DFT-r2SCAN gives NaO4PPt in I4/mcm a ρ_calc of 5.110 g/cm^3, an average nearest-neighbor distance ⟨d_NN⟩ of 1.773 angstrom, an a-axis length of 6.185 angstrom, a unit cell dimension c of 10.64 angstrom and a mean O–neighbor distance (2 nearest neighbors) of 1.806 angstrom. DFT-r2SCAN gives Ba3SrNb2O9 (barium strontium niobium oxide) in P-3m1 a ρ_calc of 5.862 g/cm^3, an average nearest-neighbor distance ⟨d_NN⟩ of 2.173 angstrom, an a-axis length of 5.957 angstrom, a unit cell dimension c of 7.644 angstrom and a mean Nb–neighbor distance (6 nearest neighbors) of 2.020 angstrom. DFT-r2SCAN gives A15 PtV3 (+2.4% (001) biaxial strain) a ρ_calc of 10.22 g/cm^3, an average nearest-neighbor distance ⟨d_NN⟩ of 2.464 angstrom, a shortest V nearest-neighbour distance of 2.357 angstrom, a longest V bond length in the first coordination shell of 2.988 angstrom and a strain perpendicular to the (001) plane of -1.454 %. In experiments on YVO4 (I41/amd), the density is 4.22 g/cm³ (298 K). DFT-r2SCAN predicts that yttrium orthovanadate in P4/nbm has a ρ_calc of 4.820 g/cm^3, an average nearest-neighbor distance ⟨d_NN⟩ of 1.841 angstrom, an a-axis length of 5.442 angstrom, a unit cell dimension c of 4.744 angstrom and a minimum nearest-neighbour distance for V of 1.735 angstrom. DFT-r2SCAN gives Ca2Sc2O5 (calcium scandium oxide) in C2/m a ρ_calc of 3.582 g/cm^3, an average nearest-neighbor distance ⟨d_NN⟩ of 2.125 angstrom, an a-axis length of 11.18 angstrom, a unit cell dimension b of 3.927 angstrom, a unit cell dimension c of 6.481 angstrom and an angle β between the conventional lattice vectors a and c of 125.4 degrees. DFT-PBEsol gives MnCo5As (manganese cobalt arsenide) in P4/mmm (remark: doubtful) a ρ_calc of 8.984 g/cm^3, an average nearest-neighbor distance ⟨d_NN⟩ of 2.345 angstrom, an a-axis length of 3.538 angstrom, a unit cell dimension c of 6.270 angstrom and a ⟨d_NN⟩ (As site, 8-fold coordination) of 2.319 angstrom. DFT-r2SCAN gives TiHfCAs in P63mc a ρ_calc of 8.911 g/cm^3, an average nearest-neighbor distance ⟨d_NN⟩ of 2.342 angstrom, an a-axis length of 3.345 angstrom, a unit cell dimension c of 12.05 angstrom and a ⟨d_NN⟩ (Hf site, 3-fold coordination) of 2.291 angstrom. DFT-r2SCAN predicts that CuGaHg2S2Se2 in P1 has a ρ_calc of 6.649 g/cm^3, an average nearest-neighbor distance ⟨d_NN⟩ of 2.389 angstrom, an a-axis length of 5.793 angstrom, a unit cell dimension b of 5.796 angstrom, a unit cell dimension c of 6.921 angstrom and a mean Se–neighbor distance (4 nearest neighbors) of 2.552 angstrom. DFT-r2SCAN gives AuN2P in I-42d a ρ_calc of 9.524 g/cm^3, an average nearest-neighbor distance ⟨d_NN⟩ of 1.833 angstrom, an a-axis length of 4.844 angstrom, a unit cell dimension c of 7.609 angstrom and a ⟨d_NN⟩ (Au site, 4-fold coordination) of 2.411 angstrom. DFT-r2SCAN predicts that BaCaNiSbO6 in F-43m has a ρ_calc of 6.188 g/cm^3, an average nearest-neighbor distance ⟨d_NN⟩ of 2.117 angstrom, an a-axis length of 7.869 angstrom, a mean Ba–neighbor distance (12 nearest neighbors) of 2.782 angstrom and a mean Ca–neighbor distance (12 nearest neighbors) of 2.782 angstrom. DFT-r2SCAN gives MgCdSe2 (magnesium cadmium selenide) in R3m a ρ_calc of 4.445 g/cm^3, an average nearest-neighbor distance ⟨d_NN⟩ of 2.593 angstrom, an a-axis length of 4.273 angstrom, a unit cell dimension c of 20.88 angstrom and a minimum nearest-neighbour distance for Cd of 2.645 angstrom. DFT-r2SCAN gives intermetallic Y2CoAl3 in Cm a ρ_calc of 4.449 g/cm^3, an average nearest-neighbor distance ⟨d_NN⟩ of 2.640 angstrom, an a-axis length of 10.33 angstrom, a unit cell dimension b of 4.295 angstrom, a unit cell dimension c of 7.090 angstrom and an angle β between the conventional lattice vectors a and c of 131.1 degrees. DFT-PBEsol predicts that intermetallic Zn4NiAu in P4/mmm has a ρ_calc of 10.60 g/cm^3, an average nearest-neighbor distance ⟨d_NN⟩ of 2.570 angstrom, an a-axis length of 3.063 angstrom, a unit cell dimension c of 8.630 angstrom and a ⟨d_NN⟩ (Zn site, 12-fold coordination) of 2.717 angstrom. DFT-r2SCAN gives Al3Si in Pm-3m a ρ_calc of 2.945 g/cm^3, an average nearest-neighbor distance ⟨d_NN⟩ of 2.791 angstrom, an a-axis length of 3.947 angstrom and a ⟨d_NN⟩ (Si site, 12-fold coordination) of 2.791 angstrom. DFT-r2SCAN gives Al3Cu2NiY2Zr in Amm2 a ρ_calc of 5.520 g/cm^3, an average nearest-neighbor distance ⟨d_NN⟩ of 2.643 angstrom, an a-axis length of 3.959 angstrom, a unit cell dimension b of 11.96 angstrom, a unit cell dimension c of 6.810 angstrom and a ⟨d_NN⟩ (Zr site, 11-fold coordination) of 2.956 angstrom. DFT-r2SCAN predicts that W3VSi4 (tungsten vanadium silicide) in Pmmm has a ρ_calc of 10.68 g/cm^3, an average nearest-neighbor distance ⟨d_NN⟩ of 2.511 angstrom, an a-axis length of 3.250 angstrom, a unit cell dimension b of 4.427 angstrom, a unit cell dimension c of 7.728 angstrom and a ⟨d_NN⟩ (W site, 12-fold coordination) of 2.742 angstrom. DFT-r2SCAN predicts that Ge2SeTe in I-42d has a ρ_calc of 4.818 g/cm^3, an average nearest-neighbor distance ⟨d_NN⟩ of 2.716 angstrom, an a-axis length of 5.629 angstrom, a unit cell dimension c of 15.31 angstrom and a ⟨d_NN⟩ (Ge site, 4-fold coordination) of 2.766 angstrom. DFT-r2SCAN predicts that Ag2CuSbSe4 in I-42m has a ρ_calc of 5.774 g/cm^3, an average nearest-neighbor distance ⟨d_NN⟩ of 2.493 angstrom, an a-axis length of 5.750 angstrom, a unit cell dimension c of 12.47 angstrom and a ⟨d_NN⟩ (Se site, 4-fold coordination) of 2.565 angstrom. DFT-r2SCAN gives LaMn2P4Rh2Y in C222 a ρ_calc of 7.026 g/cm^3, an average nearest-neighbor distance ⟨d_NN⟩ of 2.455 angstrom, an a-axis length of 5.612 angstrom, a unit cell dimension b of 10.00 angstrom, a unit cell dimension c of 5.619 angstrom and a ⟨d_NN⟩ (Rh site, 4-fold coordination) of 2.296 angstrom. DFT-PBEsol predicts that intermetallic MgTaAu2 in Pmmm has a ρ_calc of 14.56 g/cm^3, an average nearest-neighbor distance ⟨d_NN⟩ of 2.860 angstrom, an a-axis length of 2.945 angstrom, a unit cell dimension b of 2.973 angstrom and a ⟨d_NN⟩ (Au site, 12-fold coordination) of 2.894 angstrom. DFT-r2SCAN predicts that intermetallic SrZn2CdGa in I4mm has a ρ_calc of 6.092 g/cm^3, an average nearest-neighbor distance ⟨d_NN⟩ of 2.759 angstrom, an a-axis length of 4.442 angstrom, a unit cell dimension c of 11.07 angstrom and a ⟨d_NN⟩ (Cd site, 5-fold coordination) of 2.712 angstrom. DFT-r2SCAN gives LiMnNaScSe4 in P2/m a ρ_calc of 4.350 g/cm^3, an average nearest-neighbor distance ⟨d_NN⟩ of 2.704 angstrom, an a-axis length of 6.615 angstrom, a unit cell dimension b of 3.852 angstrom, a unit cell dimension c of 7.036 angstrom and an angle β between the conventional lattice vectors a and c of 108.4 degrees. DFT-r2SCAN predicts that intermetallic Ni2Co3 in R-3m has a ρ_calc of 9.203 g/cm^3, an average nearest-neighbor distance ⟨d_NN⟩ of 2.454 angstrom, an a-axis length of 2.459 angstrom, a unit cell dimension c of 30.41 angstrom and a ⟨d_NN⟩ (Co site, 12-fold coordination) of 2.465 angstrom. DFT-r2SCAN predicts that intermetallic AgZr2Al in P4/mmm has a ρ_calc of 6.805 g/cm^3, an average nearest-neighbor distance ⟨d_NN⟩ of 2.976 angstrom, an a-axis length of 3.066 angstrom, a unit cell dimension c of 8.238 angstrom and a ⟨d_NN⟩ (Ag site, 12-fold coordination) of 3.035 angstrom.